{"compound": "CaMg2CdO4", "space_group": "Cmmm", "system": "+3% biaxial strain in the (001) plane", "method": "r²SCAN+D3(BJ)-ATM", "lowest optical-branch frequency at the BZ center (negative for an imaginary mode) [cm-1]": -107.0, "one-third of the trace of the high-frequency dielectric tensor": 3.737, "long-wavelength refractive index n∞ averaged over polarisation directions": 1.933}